{"formula": "amorphous form of InGaZnO4", "case": "O atom (bonded to 1 In, 1 Ga and 1 Zn; 2.55 Å from the defect) at interstitial H (charge -1; as H on metal; nearest metals Ga at 1.5 Å, Zn at 2.3 Å, Ga at 2.5 Å, Ga at 2.9 Å and Zn at 3.0 Å)", "xc": "HSE06 on r²SCAN geometries", "remark": "such values missed their lab check; a learned potential made the glass; the structure isn't a minimum in HSE06; usually not the lowest form at this charge", "electric quadrupole coupling constant C_Q of the O-17 nucleus [MHz]": 5.30}